DFT results

| formula | symmetry | system | theory | result |
|---|---|---|---|---|
| KBaCd2V3O11 | P21/c | - | r2SCAN+U | shear modulus μ 21 GPa; Young modulus 55 GPa |
| Zr₅ZnSn₃ | P6₃/mcm | - | r²SCAN | shear modulus μ 74 GPa; Young modulus 183 GPa |
| TcNi₇ | Fm3̄m | (110) surface | r²SCAN | E_surf 2.45 J m-2 |
| BaNi₄O₈ | R3̄m | - | r2SCAN+U | ρ_calc 4.68 g cm⁻³; E_hull (compound itself excluded from the hull) 48 meV per atom |
| KBO2 | R-3c | - | DD-RSH-CAM | calculated energy band gap 9.05 eV |
| TlNi₃O₆ | Cmcm | - | r²SCAN | ρ_calc 6.02 g cm⁻³; energy of cohesion 4.28 eV per atom |
| Mn₇Co | Im3̄m | - | r2SCAN+DMFT at 600 K with a fixed double counting, paramagnetic, with an assumed rate for phonons | DMFT-calculated specific electrical resistance at 600 K 119 μΩ-cm; DMFT Seebeck coefficient at 600 K -5.8 μV K⁻¹ |
| LuAuO₂ | R3̄m | - | r2SCANh | calculated energy band gap 3.52 eV |
| Ba₄Nb₂O₉ | P6₃/m | (0001) surface | r²SCAN | ionization potential (IP) 3.40 eV |
| BiScTe₃ | R3m | - | r²SCAN | ε_∞ 14.77 |
| Hf2PdAu3 | P4mm | spin-orbit: if heavy | Eliashberg theory (on r2SCAN's linear response, with PBEsol's spin-orbit correction) | r2SCAN superconducting transition temperature from isotropic Eliashberg theory including any spin-orbit correction 0.0 K; anisotropic Eliashberg T_c (r2SCAN, with any spin-orbit correction) 0.0 K; electron-phonon coupling parameter λ_el-ph 0.213; Allen–Dynes logarithmic average frequency 10.6 meV; Sommerfeld coefficient γ (r2SCAN, SOC-corrected where applicable) 3.70 mJ/(mol K²); λ_ep⟨(ħω)²⟩ in r²SCAN, including any correction for spin–orbit coupling 32 meV² |
| ZnSc₂Se₄ spinel | - | - | Slack's formula on r2SCAN's elastic constants | Slack-model lattice thermal conductivity κ_L at 300 K 2.49 W/mK |